Computed values

triclinic Ag3Au5S4 (space group No. 1) by r2SCAN+rVV10 => theoretical density 9.65 g cm⁻³, energy above the convex hull of competing phases 30 meV atom⁻¹, cohesive energy of the solid 3.48 eV/atom
orthorhombic CaIrPb (space group No. 62) by DFT-r2SCAN => theoretical density 10.65 g cm⁻³, energy above the convex hull of competing phases 127 meV atom⁻¹, cohesive energy of the solid 4.40 eV/atom, N(EF) 0.55 per eV per atom
hexagonal UPdSb (space group No. 194) by r2SCAN+rVV10 => theoretical density 11.09 g cm⁻³, energy above the convex hull of competing phases -16 meV atom⁻¹, cohesive energy of the solid 5.11 eV/atom, N(EF) 0.47 per eV per atom
CoTcO3 (space group R3c) by DFT-r2SCAN => theoretical density 6.49 g cm⁻³, cohesive energy of the solid 5.35 eV/atom
rhombohedral LiOsO3 (space group No. 148) by DFT-r2SCAN => theoretical density 7.53 g cm⁻³, energy above the convex hull of competing phases 67 meV atom⁻¹, cohesive energy of the solid 5.09 eV/atom
cubic BAsH2 (space group No. 198) by DFT-r2SCAN => theoretical density 3.39 g cm⁻³, energy above the convex hull of competing phases 46 meV atom⁻¹, cohesive energy of the solid 3.45 eV/atom
SrMn2N2 (space group P-3m1) by DFT-PBE => theoretical density 5.67 g cm⁻³, energy above the convex hull of competing phases 178 meV atom⁻¹, cohesive energy of the solid 4.36 eV/atom, N(EF) 0.36 per eV per atom
Li4Ba3As4 (space group Immm) by DFT-r2SCAN => theoretical density 4.58 g cm⁻³, energy above the convex hull of competing phases -3 meV atom⁻¹, cohesive energy of the solid 3.29 eV/atom
cubic WRh2Zn (space group No. 225) by DFT-r2SCAN => theoretical density 13.23 g cm⁻³, cohesive energy of the solid 5.19 eV/atom, N(EF) 1.09 per eV per atom
UIn3 (space group Pm-3m), no spin by DFT-r2SCAN => theoretical density 10.06 g cm⁻³, cohesive energy of the solid 3.17 eV/atom, N(EF) 2.11 per eV per atom
trigonal Si3B18As8S (space group No. 150) by r2SCAN+rVV10 => theoretical density 3.67 g cm⁻³, energy above the convex hull of competing phases 65 meV atom⁻¹, cohesive energy of the solid 5.33 eV/atom
KW3Se3 (space group P63/m) by r2SCAN+rVV10 => theoretical density 8.61 g cm⁻³, energy above the convex hull of competing phases 2 meV atom⁻¹, cohesive energy of the solid 5.49 eV/atom
trigonal ordered In0.5Al0.5F2 (space group No. 154) by DFT-PBE => theoretical density 2.45 g cm⁻³, energy above the convex hull of competing phases 48 meV atom⁻¹, cohesive energy of the solid 4.59 eV/atom
NiAs-type NiBi by DFT-PBEsol => theoretical density 11.79 g cm⁻³, N(EF) 0.65 per eV per atom
tetragonal KRu2P2 (space group No. 139) by DFT-r2SCAN => theoretical density 4.98 g cm⁻³, cohesive energy of the solid 4.78 eV/atom, N(EF) 0.43 per eV per atom
tetragonal K3Ca2H7 (space group No. 139) by DFT-r2SCAN => theoretical density 1.51 g cm⁻³, energy above the convex hull of competing phases 32 meV atom⁻¹, cohesive energy of the solid 2.37 eV/atom
cubic Cs3BiF6 (space group No. 225) by DFT-PBE => theoretical density 4.45 g cm⁻³, energy above the convex hull of competing phases -36 meV atom⁻¹, cohesive energy of the solid 3.78 eV/atom
ThPtAsN (space group P4/nmm), no spin by DFT-r2SCAN => theoretical density 11.57 g cm⁻³, cohesive energy of the solid 5.96 eV/atom, N(EF) 0.284 per eV per atom
orthorhombic Cs2AlH2(BH4) (space group No. 63) by DFT-r2SCAN => theoretical density 2.60 g cm⁻³, energy above the convex hull of competing phases 15 meV atom⁻¹, cohesive energy of the solid 2.88 eV/atom
Heusler TmPd2Pb by DFT-r2SCAN => theoretical density 12.54 g cm⁻³, energy above the convex hull of competing phases 17 meV atom⁻¹, N(EF) 0.43 per eV per atom
rhombohedral ScSn2NbO6 (space group No. 146) by r2SCAN+rVV10 => theoretical density 4.79 g cm⁻³, energy above the convex hull of competing phases 97 meV atom⁻¹, cohesive energy of the solid 6.04 eV/atom
hexagonal UCo3B2 (space group No. 191) by DFT-r2SCAN => theoretical density 11.35 g cm⁻³, energy above the convex hull of competing phases -47 meV atom⁻¹, cohesive energy of the solid 5.69 eV/atom, N(EF) 0.40 per eV per atom
monoclinic LuMn2O5(OH) (space group No. 8) by DFT-r2SCAN => theoretical density 6.39 g cm⁻³, energy above the convex hull of competing phases 3 meV atom⁻¹, cohesive energy of the solid 5.38 eV/atom
monoclinic MgCrO2 (space group No. 12) by r2SCAN+U => theoretical density 4.41 g cm⁻³, energy above the convex hull of competing phases 141 meV atom⁻¹
orthorhombic VBr4 (space group No. 36) by r2SCAN+U+rVV10 => theoretical density 3.69 g cm⁻³
tetragonal Zr8CuCd (space group No. 123) by r2SCAN+rVV10 => theoretical density 7.02 g cm⁻³, energy above the convex hull of competing phases 27 meV atom⁻¹, cohesive energy of the solid 5.38 eV/atom, N(EF) 0.86 per eV per atom
orthorhombic EuPtIn (space group No. 62) by DFT-r2SCAN => theoretical density 10.95 g cm⁻³, energy above the convex hull of competing phases -38 meV atom⁻¹, cohesive energy of the solid 4.38 eV/atom, N(EF) 0.81 per eV per atom
cubic Li2AgBi (space group No. 216) by DFT-r2SCAN => theoretical density 7.01 g cm⁻³, energy above the convex hull of competing phases 31 meV atom⁻¹, cohesive energy of the solid 2.47 eV/atom, N(EF) 0.01 per eV per atom
CeIr3B2 (space group P6/mmm) by DFT-PBE => theoretical density 14.86 g cm⁻³, energy above the convex hull of competing phases -17 meV atom⁻¹, cohesive energy of the solid 7.14 eV/atom, N(EF) 0.74 per eV per atom
orthorhombic Ta3MnNi2Si3 (space group No. 38) by DFT-r2SCAN => theoretical density 10.89 g cm⁻³, energy above the convex hull of competing phases 65 meV atom⁻¹, cohesive energy of the solid 6.21 eV/atom, N(EF) 0.47 per eV per atom
monoclinic K2BiBS4 (space group No. 11) by r2SCAN+rVV10 => theoretical density 3.42 g cm⁻³, energy above the convex hull of competing phases 37 meV atom⁻¹, cohesive energy of the solid 3.82 eV/atom
rhombohedral CuC4N3 (space group No. 167) by DFT-r2SCAN => theoretical density 2.82 g cm⁻³, energy above the convex hull of competing phases 576 meV atom⁻¹, cohesive energy of the solid 5.52 eV/atom